First-principles data

## rearranged form of amorphous Si3N4 with F and NH, one impact of a neutral 25 eV Ne atom, incident along the normal, on a line that passes 1.77 Å from H 0.7 Å above the top and 1.30 Å from N at the top, slab at 0 K, depths below the host's highest atom, negative above it
r²SCAN molecular dynamics results
remark: one trajectory, not a mean; a learned potential made the glass
projectile kinetic energy at 0.8 fs: 25.00 eV
projectile kinetic energy at 5 fs: 24.88 eV
projectile kinetic energy at 9.3 fs: 24.01 eV
projectile kinetic energy at 13.7 fs: 20.34 eV
projectile kinetic energy at 18.6 fs: 14.80 eV
projectile kinetic energy at 23.5 fs: 6.47 eV

## hydroxylated m-HfO2(-111) slab, 2.3 OH nm⁻² terminal and 2.3 OH nm⁻² bridging, after exchanging 4.6 OH per nm² for Cl, one impact of a neutral 25 eV Ar atom, incident along the normal, aimed at a point 0.1 Å from the highest Hf atom, on a line that passes 1.97 Å from Cl 1.2 Å above the top and 0.10 Å from Hf 0.3 Å below the top, slab at 0 K, depths below the host's highest atom, negative above it
r²SCAN molecular dynamics results
remark: the total energy wasn't well conserved; one trajectory, not a mean
projectile kinetic energy at 1.2 fs: 25.01 eV
projectile kinetic energy at 7.1 fs: 24.91 eV
projectile kinetic energy at 13 fs: 24.27 eV
projectile kinetic energy at 19 fs: 22.38 eV
projectile kinetic energy at 25.2 fs: 18.27 eV
projectile kinetic energy at 33.4 fs: 1.91 eV

## initially clean buckled-dimer Si(100)-p(2×2) with 13.5 F atoms added per nm², one impact of a neutral 25 eV Xe atom, incident along the normal, on a line that passes 0.72 Å from F 1.0 Å above the top and 1.81 Å from Si 0.2 Å below the top, slab at 0 K, depths below the host's highest atom, negative above it
r²SCAN molecular dynamics results
remark: the total energy wasn't well conserved; one trajectory, not a mean
projectile kinetic energy at 1.3 fs: 25.01 eV
projectile kinetic energy at 11.6 fs: 24.92 eV
projectile kinetic energy at 22.4 fs: 24.00 eV
projectile kinetic energy at 33.6 fs: 19.55 eV
projectile kinetic energy at 38.6 fs: 16.60 eV
projectile kinetic energy at 47.7 fs: 12.21 eV

## α-quartz SiO2(0001) with 9.7 geminal silanols per nm², after adding 2.8 HF per nm², one impact of a neutral 50 eV Ar atom, incident along the normal, on a line that passes 1.49 Å from H 2.4 Å above the top and 1.65 Å from O 1.6 Å above the top, slab at 0 K, depths below the host's highest atom, negative above it
r²SCAN molecular dynamics results
remark: the total energy wasn't well conserved; one trajectory, not a mean
projectile kinetic energy at 0.8 fs: 50.03 eV
projectile kinetic energy at 5 fs: 50.01 eV
projectile kinetic energy at 9.2 fs: 49.69 eV
projectile kinetic energy at 13.4 fs: 48.14 eV
projectile kinetic energy at 17.6 fs: 44.69 eV
projectile kinetic energy at 22 fs: 40.31 eV